Computed values

Formula & Space group & Case & Functional & Isotropic ¹¹B hyperfine coupling constant [MHz] & ¹¹B anisotropic hyperfine constant b (A∥ = a + 2b) [MHz] & C_Q(¹¹B) [MHz] & Voronoi spin population of the atom [electrons] \\
\hline
BN & F-43m & boron-site carbon paired with nitrogen-site sulfur, charge +1, spin 1/2, about C3v symmetry, nucleus: B with 4 N at 1.54 to 1.56 Å, 2.28 Å from the atom with the most spin, mean of 3 alike & PBEsol on HSE06 geometries & 8.63 & 0.98 & 0.39 & 0.016 \\